First-principles data

* Cu3Au-type VIr3, W(V), substituted fraction x = 1/8: HSE03 electronic DOS in a window of about ±0.4 eV centered on the Fermi energy 0.404 states/eV per atom
* Nb2WMoSe8 [P3m1], V(Se)⁰ (site 7 of 8), simulation box of 36 atoms: r²SCAN+rVV10 electronic DOS in a window of about ±0.4 eV centered on the Fermi energy 0.359 states/eV per atom
* NbW3Se6Te2 [P3m1], As(Te) (site 1 of 2), substituted fraction x = 1/6: rVV10 substitutional energy 0.5 eV
* Hf5Ru6Sn [Immm]: PET-MAD-S 1.6 (machine-learned potential) volume 17 Å^3/atom
* NbMo2S2Se4 [Cm], sheet, 2 layers: rVV10 electronic DOS in a window of about ±0.2 eV centered on the Fermi energy 0.483 states/eV per atom
* Ta2VO6 [P4_2/mnm], Si(O) (site 1 of 2), substituted fraction x = 1/24: DFT-r2SCAN (remark: not the ground state) c-axis length 9.151 angstrom, average distance from the dopant site to its 3 nearest neighbors 2.170 angstrom, ΔV_atom/V_atom 1.415 %
* CmAs [Fm-3m]: DFT (LDA) electronic DOS in a window of about ±0.2 eV centered on the Fermi energy 0.238 states/eV per atom, ⟨v_F⟩ 4.805 10⁵ m/s, spin polarization ratio near the Fermi energy -0.97 %, largest atomic spin magnetic moment 6.609 Bohr magnetons
* MgVO3 [Cmcm], Mo(V), substituted fraction x = 1/6: DFT-PBEsol net μ_spin per cell 5 Bohr magnetons, largest atomic spin magnetic moment 0.761 Bohr magnetons
* Mg3Y3AgZn2 [P-62m]: DFT-PBEsol (remark: without LO-TO splitting) maximum zone-center phonon frequency (no LO-TO splitting) 259 1/cm
* Zr4RhGa [I422], V(Rh)⁰, 24-atom host supercell, chemical potentials taken from the elemental phases: TM (remark: doubtful: it includes the strain energy of another functional's geometry) ΔE_f 2.7 eV
* Sr2CaAg6, (10-10)-oriented slab, ~7 Å thick ({11-20} of the parent hexagonal lattice), outermost Ag replaced by Cu: DFT-HSE06 (remark: doubtful) electronic DOS in a window of about ±0.2 eV centered on the Fermi energy 0.238 states/eV per atom
* VTiCN [R3m], P substituting for N (next to 6 Ti), 1 in 8: DFT-r2SCAN substitutional energy 4.3 eV